Calculations on a neutral N self-interstitial in Ga1 In6 N8 Sc1 (C2/m) (32-atom cell) with HSE06 hybrid DFT yield a calculated maximum gap around the Fermi energy of 1.103 eV, a calculated energy of the lowest unoccupied state relative to the highest occupied state of 1.103 eV, a net spin magnetic moment per cell of 1 Bohr magnetons and a maximum local spin moment of 0.229 Bohr magnetons.
With HSE06 hybrid DFT, we obtain for Co1 Fe2 Mn1 Ni2 Pd2 Pt4 (Pm) an average DOS within approximately ±0.4 eV of the Fermi level of 0.316 states/eV per atom, a spin polarization near E$_F$ of -20.48 % and a maximum local spin moment of 4.107 Bohr magnetons.
With HSE06 hybrid DFT, we obtain for the (100) surface of MgPdGa (I4mm) (8.1 Å film) a calculated band gap of 0.00 eV.
Calculations on a two-dimensional structure of Mn2 Nb1 S6 (C2/m) (2 layers) with r2SCAN+D3(BJ) yield an average nearest-neighbour interatomic distance of 2.347 Å, a height difference Δz between the highest and lowest atoms of 8.749 Å and an average interlayer distance d of 5.782 Å.
Calculations on Se incorporated on the N sublattice in Mo1 N1 Ta1 (P4/nmm) (25% Se) with r2SCAN+SOC yield an average DOS within approximately ±0.4 eV of the Fermi level of 0.289 states/eV per atom.
Calculations on AgCu7 (P2/m) with HSE06 hybrid DFT yield a volume per atom of 12.7 Å^3/atom.
Calculations on Bi2 Sc6 Zn1(10$\bar{1}$0) (P$\bar{6}$2m) (6.7 Å film) with BEEF-vdW yield an average DOS within approximately ±0.2 eV of the Fermi level of 1.557 states/eV per atom.
With HISS, we obtain for Cd4 Hg1 Se1 Te4 (Cm) a calculated E$_g$^dir of 1.070 eV and a direction-averaged hole mass m$_h$ (harmonic mean) of 0.211 m0.